optB86b-vdW run on parallel bilayer of H-WTe2 on SnS2 in AbC AbA stacking, stacking listed bottom to top, anions in uppercase, layers strained to a common in-plane lattice constant (remark: not checked against measurements; rough, as the gap is nearly or fully closed) finished: dipole potential step (upper vacuum relative to lower vacuum) = 320.6 mV, interlayer shear phonon frequency with the layers treated as rigid = 16.9 1/cm, rigid-layer breathing mode frequency = 26.9 1/cm
HSE06-D3(BJ) on r2SCAN+rVV10 geometries run on bilayer of GaSe-type Ga2SSe (S-Ga-Ga-Se from the bottom) on H-MoTe2 midway between AbA BccB and AbA CaaC stacking, stacking listed bottom to top, anions in uppercase, layers strained to a common in-plane lattice constant (remark: not checked against measurements) finished: dipole potential step (upper vacuum relative to lower vacuum) = 248.3 mV